DFT results

1. Si: silicon with 3 N added, in charge state +1, structure e79817: PBEsol net change in energy since the start -3.70 eV
2. HfO2: polar orthorhombic HfO2 with 1 La and 1 Zr added, and 2 Hf and 1 O removed, in charge state −2, structure 7a9805: PBEsol net change in energy since the start -0.19 eV